First-principles data

HSE06 run on CaNi2Ga2, (100)-oriented film, about 8 Å thick, with Eu for the outermost Ca finished: theoretical VBM–CBM gap = 0.00 eV
HSE06 run on InAl3P2As2 [P3m1, trigonal], Se_P center (next to 1 Al and 3 In), 1 in 18 finished: theoretical width of the largest electronic gap close to E_F = 2.094 eV, maximum local spin moment = 0.044 μ_B
HSE06 run on CdHgZn4S6 [P3m1, trigonal], neutral V_S center (site 1 of 6), 36-atom cell finished: theoretical width of the largest electronic gap close to E_F = 2.342 eV, theoretical E_LUMO − E_HOMO = 2.342 eV
v2-sregTM run on V5Sn(1 0 0) slab [Cmmm, orthorhombic], 6.5 Å film finished: electron work function = 4.90 eV
PET-OMAD-S (machine-learned potential) run on MgHgS2 [Cm, monoclinic] (remark: without LO-TO splitting) finished: highest-frequency Γ mode without LO–TO splitting = 340 cm⁻¹
r²SCAN+SOC run on Hf2Ni3CuAl2 [P3m1, trigonal], Fe_Ni center (next to 3 Al, 1 Cu, 4 Hf and 3 Ni), 16.7% Fe finished: average DOS within approximately ±0.4 eV of the Fermi level = 0.527 states/eV per atom
r²SCAN run on MgY2Pt3Ge4 [P-4m2, tetragonal], neutral Pt_Ge center (site 2 of 3), 30-atom cell, from the pure elements finished: E_f = 0.45 eV
GGA-PBEsol run on Sr2HfPbO6 [P2_1/c, monoclinic] (remark: without LO-TO splitting) finished: highest-frequency Γ mode without LO–TO splitting = 704 cm⁻¹